First-principles data

The As–Ge complex (As_Si–Ge_Si) in silicon was studied in hybrid DFT (HSE06) (remark: shallow levels aren't counted), where its only thermodynamically stable charge state equals 1 e.